DFT results

AlIrMo (space group Imma), (100) face, 13.7 Å thick layer
functional: HSE06
calculated electronic band gap: 0.00 eV

Ga6Ni5 (space group C2/m), neutral Ni vacancy defect (site 2 of 3), Ni-rich environment, 33 atoms per supercell
functional: LDA
remark: doubtful: it includes the strain energy of another functional's geometry
energy of formation: 0.84 eV

AuPt6Rh (space group P4/mmm)
functional: PBEsol
electronic DOS in a window of about ±0.4 eV centered on the Fermi energy: 1.463 states/eV per atom

AuPdScZn (space group F-43m), neutral Au on the Pd site, periodic cell with 32 atoms
functional: LDA
electronic DOS in a window of about ±0.4 eV centered on the Fermi energy: 0.484 states/eV per atom

anatase (O2Ti), P atom occupying a Ti lattice site, 1-in-10 replacement
functional: r2SCAN+rVV10
substitution energy E_sub: 5.23 eV

La5B2N4O2 (space group P-1)
functional: HSE12s
electronic DOS in a window of about ±0.4 eV centered on the Fermi energy: 0.203 states/eV per atom

Br4CsInK2 (space group I4/mmm)
functional: LDA
bulk modulus B0: 23 GPa

ordered Si0.5Sn0.5 (space group I-4m2)
functional: PBEsol
electronic DOS in a window of about ±0.4 eV centered on the Fermi energy: 0.115 states/eV per atom

GaInSSe (space group P2/m), (100) face, 14.2 Å thick layer
functional: LDA
remark: doubtful: it includes the strain energy of another functional's geometry
E_surf: 0.77 J/m²

Co4Ni (space group C2/m)
functional: MS0
remark: doubtful: it includes the strain energy of another functional's geometry
enthalpy of formation: -0.15 eV per atom

GeNb2Ni2Si (space group P4mm), neutral He interstitial, periodic cell with 24 atoms
functional: PBEsol
electronic DOS in a window of about ±0.4 eV centered on the Fermi energy: 0.632 states/eV per atom

tetragonal Al3Zr, (100) face, 8.0 Å thick layer
functional: LDA
E_vac − EF: 4.43 eV
lab value: Al3Zr (phase not stated): work function = 3.31 eV (1400 K, approximate)

ordered TaAs0.4P0.6 (space group P-6m2), S atom occupying a P lattice site (site 2 of 2), 1-in-9 replacement
functional: HSE06
electronic DOS in a window of about ±0.4 eV centered on the Fermi energy: 0.142 states/eV per atom

CaF6Mn (space group C2/m), (010) face, 14.3 Å thick layer
functional: LDA
maximum spin magnetic moment on a single atom: 2.787 μ_B

ordered Ta0.25Nb0.75Fe2 (space group R3m), Mn atom occupying a Fe lattice site (site 2 of 4), 1-in-32 replacement
functional: r2SCAN
electronic DOS in a window of about ±0.4 eV centered on the Fermi energy: 0.964 states/eV per atom
spin polarization ratio near the Fermi energy: 29.80 %
total magnetization of the cell: 68.47 μ_B
maximum spin magnetic moment on a single atom: 2.486 μ_B

Ir6Mg5Ti (space group Immm), (001) face, 13.0 Å thick layer
functional: HISS
E_vac − EF: 4.13 eV

ordered Sn0.1875Si0.8125 (space group R3m), neutral Si vacancy defect (site 1 of 13), Si-rich environment, 48 atoms per supercell
functional: r2SCAN
energy of formation: 1.45 eV

RbCoBiCl6 (space group P312), (11-20) surface, 6.7 Å film
functional: PBEsol
net spin moment: 0.33 μB/atom

Ga2Mn2Se5 (space group P-3m1), free-standing 2D crystal, 2-layer stack
functional: rVV10
remark: not the ground state
electronic DOS in a window of about ±0.2 eV centered on the Fermi energy: 0.284 states/eV per atom
maximum spin magnetic moment on a single atom: 4.263 μ_B

Ni2Se2Y7 (space group Imm2)
functional: PET-OMat-S (machine-learned potential)
V/N: 24.6 A^3/atom

InTi8 (space group I4/mmm), (001) face, 7.8 Å thick layer
functional: PBEsol
electronic DOS in a window of about ±0.2 eV centered on the Fermi energy: 1.486 states/eV per atom

HfNi4Rh (space group F-43m), Au atom occupying a Rh lattice site, 1-in-4 replacement
functional: HSE06
electronic DOS in a window of about ±0.4 eV centered on the Fermi energy: 0.583 states/eV per atom

Ba3In2Sn3 (space group Cmcm), Cd atom occupying a Sn lattice site (9-fold site), Cd doping level: 16.7%
functional: PBEsol
electronic DOS in a window of about ±0.4 eV centered on the Fermi energy: 0.474 states/eV per atom

Cd3MgSe2Te2 (space group Cm)
functional: r2SCAN
electron effective mass m*: 0.12 m0